{"formula": "NiAl2Br8", "sg": "C2/c", "xc": "r2SCAN+U+rVV10", "electron effective mass along [010] [m0]": 10}
{"formula": "MgC2S2O6F6 (magnesium trifluoromethanesulfonate)", "sg": "#148", "xc": "r2SCAN+rVV10", "bulk modulus B0 [GPa]": 17}
{"formula": "CsCuRhF6", "sg": "Imma", "xc": "r2SCAN shifted to the HSE06 gap", "long-wavelength refractive index": 1.65, "ε_inf": 2.73, "n at 589 nm": 1.69, "long-wavelength Δn": 0.018, "refractive-index anisotropy at 589 nm": 0.017, "Abbe no.": 23}
{"formula": "LaTi2Ni2", "sg": "#139", "xc": "r2SCAN", "real part of the dielectric function at 633 nm": -2.0, "imaginary part of the dielectric function at 633 nm": 21}
{"formula": "filled skutterudite NdRu4Sb12", "xc": "r2SCAN", "optical absorption per unit volume of a small spherical particle in water between 400 and 700 nm [μm²/μm³]": 7.4, "optical absorption per unit volume of a small spherical particle in water between 700 and 1350 nm [μm²/μm³]": 2.5}
{"formula": "CuMgF5", "sg": "#14", "xc": "r2SCAN", "cell volume per atom [Å³ per atom]": 11}
{"formula": "RaRuTeO6", "sg": "#149", "xc": "r2SCAN", "electric field gradient Vzz at Te [×10²¹ V/m²]": 4.98, "EFG asymmetry parameter η at the Te site": 0.00, "electric field gradient Vzz at O [×10²¹ V/m²]": 8.97, "EFG asymmetry parameter η at the O site": 0.84, "size of the O NMR quadrupolar coupling CQ [MHz]": 5.55, "highest-frequency O NQR line [MHz]": 1.51}
{"formula": "Pd4Ag4Au5", "sg": "#87", "xc": "r2SCAN", "optical absorption per unit volume of a small spherical particle in water between 400 and 700 nm [μm²/μm³]": 22, "optical absorption per unit volume of a small spherical particle in water between 700 and 1350 nm [μm²/μm³]": 4.7}
{"formula": "NbPd2Pt2", "sg": "#12", "xc": "r2SCAN", "remark": "metallic, and in good metals electrons carry most of the heat", "B/G": 2.77, "longitudinal wave velocity [km s⁻¹]": 4.82, "transverse wave speed cT [km s⁻¹]": 2.38, "Debye-averaged speed of sound [km s⁻¹]": 2.67, "Debye temperature [K]": 319, "glass limit of κ_lat [W/mK]": 0.86}
{"formula": "Pb2(HF2)F3", "sg": "#63", "xc": "r2SCAN+rVV10", "Pb 6s electron count per atom (filled states)": 1.9, "lead 6s band centre (filled states only, valence band top at zero) [eV]": -4.62, "Pb 6p electron count per atom (filled states)": 0.7, "lead 6p band centre (filled states only, valence band top at zero) [eV]": -3.32, "H 1s electron count per atom (filled states)": 0.3, "hydrogen 1s band centre (filled states only, valence band top at zero) [eV]": -6.97}
{"formula": "CdGa4Sb4S", "sg": "R3m", "xc": "r2SCAN+rVV10 shifted to the HSE06 gap", "refractive index at 589 nm (E ⊥ c)": 4.38, "refractive index for 589 nm light polarised parallel to the c-axis": 3.99}
{"formula": "Y3MgAl2", "sg": "#123", "xc": "r2SCAN", "optical absorption per unit volume of a small spherical particle in water between 400 and 700 nm [μm²/μm³]": 15, "optical absorption per unit volume of a small spherical particle in water between 700 and 1350 nm [μm²/μm³]": 3.3}